[HSE06] Ag₃CoZn₄ [#123], (1 1 0) slab, 6.0 Å thick film: work function = 4.22 eV